F$_{5}$NiRb$_{2}$ in P4/mmm (FM) was studied in OFR2, where its max. atomic spin moment m$_{s}$ equals 0.861 μB.